NaNpP2O7 (space group C2) was studied in r2SCAN+U, where its absolute local spin moment on Np including SOC equals 3.33 μB and its total spin magnetization with SOC equals 3.89 μB per formula unit.
Tl3La2DyTe6 (space group #12) was studied in r2SCAN+rVV10, where its hole effective mass at 2° from the c* axis equals 0.22 mₑ and its hole mass transverse to that direction equals 0.31 mₑ.
Within r2SCAN+rVV10, Na2SrBiH (space group P4/mmm) is found to have a mean net atomic charge of Na from Bader analysis of 0.80 e, a mean net atomic charge of Sr from Bader analysis of 1.35 e, a mean net atomic charge of Bi from Bader analysis of -2.11 e and a mean net atomic charge of H from Bader analysis of -0.84 e.
Within DFT (r2SCAN), TaPd5Pt6 (space group Immm) is found to have an ε2 at 3 eV excluding the intraband (Drude) term of 15 and an ε2 at 5 eV excluding the intraband (Drude) term of 5.8.